DFT results

BaMgS<sub>2</sub>O<sub>8</sub> in R-3
functional: GGA-PBEsol
remark: without LO-TO splitting
top optical phonon: 1142 cm-1

francium potassium chloride Fr<sub>2</sub>K<sub>3</sub>Cl<sub>5</sub> in C2/m
functional: PET-MAD-S 1.6 (machine-learned potential)
remark: without LO-TO splitting
top optical phonon: 169 cm-1